terbium tantalate in C2/c, no. 15, T = 300 K; r2SCAN meta-GGA; upper cut-off frequency enclosing 50% of the integrated spectral thermal conductivity κ(ω): 66 cm⁻¹; upper cut-off frequency enclosing 90% of the integrated spectral thermal conductivity κ(ω): 277 cm⁻¹
Li₄WO₅ in P-1, no. 2, T = 300 K; r2SCAN meta-GGA; upper cut-off frequency enclosing 50% of the integrated spectral thermal conductivity κ(ω): 57 cm⁻¹; upper cut-off frequency enclosing 90% of the integrated spectral thermal conductivity κ(ω): 321 cm⁻¹
GaOF in P41212, at 600 K; r2SCAN meta-GGA; upper cut-off frequency enclosing 50% of the integrated spectral thermal conductivity κ(ω): 74 cm⁻¹; upper cut-off frequency enclosing 90% of the integrated spectral thermal conductivity κ(ω): 221 cm⁻¹
FrAuSiS₃ in C2/m, no. 12, T = 300 K; r2SCAN+rVV10; upper cut-off frequency enclosing 50% of the integrated spectral thermal conductivity κ(ω): 25 cm⁻¹; upper cut-off frequency enclosing 90% of the integrated spectral thermal conductivity κ(ω): 272 cm⁻¹
Eu₂MgSi₂O₇ in P-42₁m, no. 113, T = 300 K; r2SCAN meta-GGA; upper cut-off frequency enclosing 50% of the integrated spectral thermal conductivity κ(ω): 41 cm⁻¹; upper cut-off frequency enclosing 90% of the integrated spectral thermal conductivity κ(ω): 337 cm⁻¹
MnSO3 in R-3, at 600 K; r2SCAN+U; upper cut-off frequency enclosing 50% of the integrated spectral thermal conductivity κ(ω): 53 cm⁻¹; upper cut-off frequency enclosing 90% of the integrated spectral thermal conductivity κ(ω): 153 cm⁻¹
FeTaO4 in Pbcn, at 600 K; r2SCAN+U; upper cut-off frequency enclosing 50% of the integrated spectral thermal conductivity κ(ω): 66 cm⁻¹; upper cut-off frequency enclosing 90% of the integrated spectral thermal conductivity κ(ω): 253 cm⁻¹
rutile GeO2 in P42/mnm, at 600 K; r2SCAN meta-GGA; upper cut-off frequency enclosing 50% of the integrated spectral thermal conductivity κ(ω): 142 cm⁻¹; upper cut-off frequency enclosing 90% of the integrated spectral thermal conductivity κ(ω): 354 cm⁻¹